HSE gives the (100) surface of HfZrNb2Si2 (I4mm) (7.6 Å film) (remark: doubtful: it includes the strain energy of another functional's geometry) a surface energy of 2.63 J/m². SevenNet-l3i5 (machine-learned potential) predicts that La4GeSb (P2_1/m) (remark: doubtful: it relaxed to a cell whose proportions differ from the given one's by over 8%; without LO-TO splitting) has a highest zone-center phonon frequency of 158 cm⁻¹. r2SCAN0 predicts that a neutral cesium interstitial in Cs2Cu3HfF12 (R-3m) (36-atom simulation cell) (remark: not the ground state) has a theoretical gap between filled and empty levels of 0.000 eV, a net spin moment of the cell of 5 μB and a largest spin moment on one atom of 0.850 μB. DFT-LDA gives bromine replacing sulfur in SnSSe (F-43m) (site fraction 1/16) (remark: doubtful) a substitution energy of -0.93 eV. optPBE-vdW predicts that a neutral C interstitial in NdFe4P12 (Im-3) (34-atom cell, from the pure elements) (remark: doubtful: it includes the strain energy of another functional's geometry) has a formation energy of 2.90 eV. BEEF-vdW gives NbMoS2Se2 (Pm) a density of states within about 0.4 eV of the Fermi level of 0.377 states/eV per atom. r2SCAN+rVV10 predicts that a neutral Ni-on-Pt antisite (next to 7 Al and 1 Ni) in Pt3NiCuAl7 (Amm2) (24-atom cell) has a density of states within about 0.4 eV of the Fermi level of 0.368 states/eV per atom. r²SCAN gives Ta4CoSi (I422) a lattice constant a of 6.155 Å and a lattice constant c of 4.973 Å. GGA-PBEsol predicts that iridium replacing cobalt in Fe6CoGe (P4/mmm) (site fraction 1/4) has a substitution energy of 0.12 eV. optPBE-vdW gives a neutral chlorine antisite on the copper site (4-fold site) in RbCuCl3 (I4/mmm) (30-atom supercell, referenced to the pure elements) (remark: doubtful: it includes the strain energy of another functional's geometry) a formation energy of 2.20 eV. PET-OMat-S (machine-learned potential) gives the (010) surface of SrYAuSe3 (P21/m) (6.1 Å film) a surface energy of 0.66 J/m². HSE gives the CaMg4Pd2(001) surface (P4_2/mnm) (4.4 Å thick film) a work function of 3.33 eV. PET-OMat-S (machine-learned potential) predicts that a neutral vacant tungsten site in Ti4WIn3 (P4/mmm) (32-atom supercell, referenced to the pure elements) has a formation energy of 1.80 eV. HSE predicts that the BaNiF6(11-20) surface (R-3m) (7.3 Å thick film) has a surface energy of 0.21 J/m². GGA-PBEsol predicts that a neutral vacant selenium site (site 2 of 5) in Hg2Zn3Se5 (Cm) (30-atom simulation cell) has a theoretical widest gap near the Fermi level of 0.365 eV and a theoretical gap between filled and empty levels of 0.365 eV. GGA-PBEsol predicts that silver replacing gold in Fe2RhAu (P4/mmm) (site fraction 1/8) has a density of states within about 0.4 eV of the Fermi level of 0.833 states/eV per atom, a spin polarisation near the Fermi level of -31.71 %, a net spin moment of the cell of 52.75 μB and a largest spin moment on one atom of 2.921 μB. optB88-vdW gives TaRu (P4/mmm) a density of states within about 0.4 eV of the Fermi level of 1.007 states/eV per atom. r2SCAN+SOC gives NiAs-type ScTe (P6_3/mmc) a density of states within about 0.4 eV of the Fermi level of 0.749 states/eV per atom. r²SCAN predicts that Rb2GeBr2I2 (I4/mmm) has a volume of 39.6 Å³ per atom. SevenNet-l3i5+D3(BJ) (machine-learned potential) predicts that In6AlGaSb8 (Amm2) has a formation energy of -0.05 eV per atom. r2SCAN+rVV10 gives pyrite LiO2 (remark: doubtful: it includes the strain energy of another functional's geometry) a formation energy of -0.93 eV per atom. HSE gives a (001) film of ScZr8 (thickness of about 9 Å, with substitution of the outermost Sc by Y) a theoretical band gap of 0.00 eV. r²SCAN predicts that Ru substituting for Ir in Cs3IrO4 (I4/mmm) (1 in 4) (remark: doubtful: the run may have ended in a false, metastable or unconverged electronic or spin state) has a substitution energy of 0.19 eV. PBEsol+SOC gives Hf2Mo3Si (P63/mmc) a density of states within about 0.4 eV of the Fermi level of 0.714 states/eV per atom.